Computed values

compound & symmetry & functional & atomic volume [A^3/atom] \\
\hline
YSc$_{2}$Ga$_{3}$N$_{6}$ & Cm & PBEsol & 11.1 \\